{"formula": "SiMeCl3 adsorbed on bare Mo(110)", "case": "molecular adsorbate, areal density 0.89 nm⁻²", "xc": "vdW-DF2", "remark": "the same calculation in r2SCAN+rVV10 missed its lab check; at best metastable, as a reacted form is lower in r2SCAN+rVV10", "E_slab+ads − E_slab − E_ads,free [eV]": -0.42}
{"formula": "amorphous InGaZnO4 with 6.9 OH per nm²", "case": "Al atom (bonded to 3 Cl, and to O of the surface) of intact adsorbed AlCl3, coverage 0.86 per nm²", "xc": "PBEsol ΔSCF on r2SCAN+rVV10 geometries", "remark": "not checked against measurements; one small patch, and a learned potential made the glass; the surface is metastable, as it has a lower form; a bond of the surface opens", "Al 2p3/2 CLS relative to Al coordinated to 3 Cl in an isolated AlCl₃ molecule [eV]": -3.17}
{"formula": "cyclic C(CHCH)CCHCHCH adsorbed on the Rh(211) surface", "xc": "RPBE//rev-vdW-DF2", "remark": "the same calculation in rev-vdW-DF2 missed its lab check", "formation energy referenced to gas-phase CH₄ and H₂ [eV]": 9.04}
{"formula": "amorphous In-Ga-Zn-O (In:Ga:Zn = 4:1:1)", "case": "O atom (bonded to 3 In at 2.04 to 2.15 Å), pristine, quenched model 1", "xc": "r2SCAN with semicore states", "remark": "such values missed their lab check; a learned potential made the glass", "¹⁷O QCC (C_Q) [MHz]": 5.29}
{"formula": "O interstitial in an amorphous In-Zn mixed oxide (In:Zn = 1:1 by moles of metal)", "case": "at a site where it rests at charge 0 as a peroxide ion, with O bonded to Zn at 1.94 Å, In at 2.22 Å, Zn at 2.38 Å, and O bonded to Zn at 1.95 Å, In at 2.28 Å, Zn at 2.47 Å, Fermi level at the conduction band minimum, against ½O2", "xc": "DD-PBE0", "remark": "a learned potential made the glass; not checked against measurements, and a related check on crystals missed; one site in one model", "E_form, charge state 0 [eV]": 1.03, "E_form, charge state -2 [eV]": -0.58}
{"formula": "NiCl* → Ni* + Cl* on Ni(111)", "xc": "harmonic transition-state theory on optB88-vdW//rev-vdW-DF2", "remark": "the same calculation in rev-vdW-DF2 missed its lab check on barriers", "log10 of the rate constant of the forward reaction in s⁻¹ at 200 °C": 9.5, "log10 of the rate constant of the forward reaction in s⁻¹ at 300 °C": 10.0, "log10 of the rate constant of the forward reaction in s⁻¹ at 400 °C": 10.4, "base-10 logarithm of the per-site reverse rate constant in s⁻¹ at 300 °C and unit coverages": 10.8}
{"formula": "clean Ru(0001) vs. amorphous HfO₂ with 6.7 OH/nm²", "case": "initial uptake of HfCl4 after the inhibitor benzaldehyde (100 Pa; a full layer wherever it stays), partial pressure of the precursor: 10 Pa", "xc": "transition-state theory on rev-vdW-DF2//r2SCAN+rVV10 (no better than guessing on published processes)", "remark": "this method missed its lab check on sticking probabilities; first steps on ideal surfaces, not a film's selectivity; one patch of a glass that a learned potential made; the limits are for a further step that takes 1 s or no time; this approach missed its lab check on selectivity; uptake on HfO2 may be too high; uptake on Ru(0001) may be too high", "lower limit of log10 r_uptake(Ru(0001)) − log10 r_uptake(HfO₂) at 250 °C": -8.2, "lower limit of log10 r_uptake(Ru(0001)) − log10 r_uptake(HfO₂) at 350 °C": -9.6, "upper bound of log_10(r_Ru(0001)/r_HfO₂), r = uptake rate, at 250 °C": -6.1, "upper bound of log_10(r_Ru(0001)/r_HfO₂), r = uptake rate, at 350 °C": -5.9}
{"formula": "4H-SiC", "case": "B substitutional on C adjacent to a C monovacancy (B_C–V_C), 4H polytype, charge 0, spin 1/2, on the quasi-cubic site of C and the quasi-cubic site of C, about C1 symmetry, nucleus: C with 4 Si at 1.87 to 1.88 Å, 4.87 Å from the atom with the most spin", "xc": "HSE06 hybrid DFT", "carbon-13 contact hyperfine coupling [MHz]": 21.5, "¹³C anisotropic hyperfine parameter b (A∥ = a + 2b) [MHz]": 3.52, "net unpaired spin inside the atomic Voronoi polyhedron [electrons]": 0.037, "integrated s spin density inside the atomic PAW sphere [electrons]": 0.003, "p-projected spin magnetization within the atom's PAW sphere [electrons]": 0.017}
{"formula": "Si(100)-(2×1) slab fully H-capped at the dimers, one H per dimer atom", "case": "etch step H2O2(g) → H2O (near the surface, with no covalent bond to it) + O (on its neighbour Si and the site's own Si), with the surface's Si-Si (the named bond) parted (the first reaction of H2O2 near the Si-Si back bond of (*Si)2Si(OH)2; once the site has reacted with 1 H2O), surface area of 1.18 nm² per cell", "xc": "transition-state theory on HSE06-D3(BJ)//r2SCAN+rVV10 with a ωB97M-V cluster correction", "remark": "r2SCAN+rVV10 missed its lab check on barriers; another bond may react more easily", "log10 of the pseudo-first-order rate constant in s⁻¹ per free site, from the gas at 1 Torr and 25 °C": -10.3, "log10 of the pseudo-first-order rate constant in s⁻¹ per free site, from the gas at 1 Torr and 250 °C": -5.4, "log10 of the pseudo-first-order rate constant in s⁻¹ per free site, from the gas at 1 Torr and 600 °C": -2.6, "common logarithm of the elementary-step rate constant in s⁻¹ at 25 °C, referenced to the adsorbed state": -7.2, "common logarithm of the elementary-step rate constant in s⁻¹ at 250 °C, referenced to the adsorbed state": 1.2, "common logarithm of the elementary-step rate constant in s⁻¹ at 600 °C, referenced to the adsorbed state": 5.7}
{"formula": "surface reaction CH₂CHCH₂_ads → CH₂CCH₂_ads + H_ads on single-crystal Ir(111)", "xc": "harmonic transition-state theory on r2SCAN+rVV10//rev-vdW-DF2", "remark": "the same calculation in rev-vdW-DF2 missed its lab check on barriers", "log10 of the rate constant of the forward reaction in s⁻¹ at 200 °C": 10.1, "log10 of the rate constant of the forward reaction in s⁻¹ at 300 °C": 10.6, "log10 of the rate constant of the forward reaction in s⁻¹ at 400 °C": 10.9, "base-10 logarithm of the per-site reverse rate constant in s⁻¹ at 300 °C and unit coverages": 8.8}
{"formula": "a-InZnO (In:Zn = 1:3)", "case": "O atom (bonded to 1 In and 3 Zn; 3.05 Å from the defect) (the lower in coupling of 2 such) at an O vacancy (charge 0; the missing O was bonded to 1 In and 3 Zn; nearest metals Zn at 1.4 Å, Zn at 1.8 Å, In at 2.0 Å, Zn at 2.5 Å and Zn at 3.1 Å)", "xc": "LAK on r2SCAN geometries", "remark": "such values missed their lab check; a learned potential made the glass; the structure isn't a minimum in HSE06", "¹⁷O QCC (C_Q) [MHz]": -1.83}
{"formula": "the gas-phase dissociative electron attachment e⁻ + TaCl4(OtBu) → TaCl4⁻ + OtBu", "xc": "PBE0-D3(BJ)//ωB97X-D3(BJ)", "remark": "not checked against measurements; a ground state's spin is unsure", "E_th (thermochemical, 0 K) [eV]": 2.38}